Simulation summary

## TiVC (space group I-42d)
PET-MAD-S 1.6 (machine-learned potential) results
elastic constant C44: 111.8 GPa
Poisson's ratio (Hill average): 0.297
longitudinal speed of sound in a polycrystal: 8.161 km/s
transverse speed of sound in a polycrystal: 4.387 km/s
elastic Debye temperature: 637.0 K